Compound; Space group; Case; experiment; Method; WF [eV]
CrSi2(001) surface; I4/mmm; no spin; CrSi2 (P6222): work function 3.7 eV; DFT-PBEsol; 4.42
SrPtH3(110) surface; Pm-3m; -; -; DFT-r2SCAN; 3.10
marcasite-type CoAs2(001) surface; -; no spin; -; DFT-r2SCAN; 4.71
La2Ni2In(100) surface; Pbam; no spin; -; DFT-r2SCAN; 2.81
Mn3Al(21-30) surface; P6_3/mmc; -; -; DFT-r2SCAN; 3.93
Sc12Ni5In(110) surface; Immm; no spin; -; DFT-r2SCAN; 3.60
tetragonal Cr2B(211) surface; -; no spin; Cr2B (phase not stated): work function 2.58 eV (298 K); DFT-r2SCAN; 4.91
W4Al(130) surface; I4/m; -; -; DFT-r2SCAN; 3.94
Sc3Co4Pd2In2Sn; Immm; (100) surface; -; r²SCAN+rVV10; 4.11
Sc2BiTe(10-10) surface; P6_3/mmc; -; -; DFT-r2SCAN; 3.88
FeB-type MnB(211) surface; Pnma; -; -; DFT-r2SCAN; 4.54
Y12Fe2Ru3Pb; Immm; (101) surface; -; DFT-r2SCAN; 3.68
W4Mo(310) surface; I4/m; -; -; DFT-r2SCAN; 4.82
FeRhAl2(110) surface; P4/mmm; -; -; DFT-PBEsol; 4.83
VB4(101) surface; Pnnm; -; -; DFT-r2SCAN; 4.64
Tb3SnB(210) surface; Pm-3m; -; -; DFT-r2SCAN; 3.18